Calculated properties

Formula, Space group, System, Theory, Remark, Surface formation energy [J/m^2], expt.
(001)-oriented LiGdAg3Ir3(SO4)8 surface, C2, -, r²SCAN, perhaps lowered by a distortion, 0.76, -
(001)-oriented Cu2ZnSnTeSe3 surface, Cm, -, r²SCAN+rVV10, -, 0.46, -
(010)-oriented GeMoO4 surface, Cmmm, -, r²SCAN+U, -, 1.21, -
(012)-oriented B5CN4 surface, Pmma, -, PBEsol, -, 3.25, -
(10-11)-oriented Ni3IrSe8 surface, R-3, -, r²SCAN, -, 0.49, -
Y4Sb3O, P4/nmm, (001) surface, r²SCAN, -, 0.62, -
(0001)-oriented Mg3Pt5B surface, P6_3/mcm, -, r²SCAN, perhaps lowered by a distortion, 1.16, -
(105)-oriented LuTi2N2 surface, Immm, -, r²SCAN, -, 1.75, -
(211)-oriented LiAlSiTe4 surface, I-4, -, r²SCAN+rVV10, -, 0.50, -
Mg11V10O21, Cm, (11-2) surface, r²SCAN, may be polar, 2.00, -
LuBi3O6, R-3, (11-20) surface, r²SCAN, -, 0.25, -
(001)-oriented Sr2HfTe4 surface, Pbam, -, r²SCAN+rVV10, -, 0.52, -
Mn2P, Pnma, (001) surface, r²SCAN, -, 1.74, -
(11-1)-oriented Sb2SeBr4 surface, P1, -, r²SCAN+rVV10, -, 0.19, -
(210)-oriented BiIrSe surface, P2_13, -, r²SCAN, may be polar, 1.14, -
(10-11)-oriented TiBeSi surface, P6_3/mmc, -, r²SCAN, -, 2.19, -
(0001)-oriented Ag2SiTeO6 surface, R3, -, r²SCAN+rVV10, -, 0.70, -
(110)-oriented LaAlN surface, P4/nmm, -, r²SCAN+rVV10, -, 0.79, -
(001)-oriented Nb4N5 surface, I4/m, -, r²SCAN, -, 1.34, -
MgAl2O4, I41/amd, (211) surface, r²SCAN, may be polar, 2.00, "MgAl2O4 (spinel, Fd-3m): mean surface energy 1.8 J/m² (surface enthalpy, derived indirectly, oxide melt solution calorimetry)"
(101)-oriented Rb2ScAl9C2Se12 surface, P-4m2, -, r²SCAN, -, 0.76, -
(02-21)-oriented K6BaTh6F30 surface, R-3, -, r²SCAN, -, 0.56, -
(10-10)-oriented RuIrZn6 surface, P-3m1, -, r²SCAN, -, 1.15, -
(101)-oriented ZrGa2Ge surface, I-4m2, -, r²SCAN, -, 0.98, -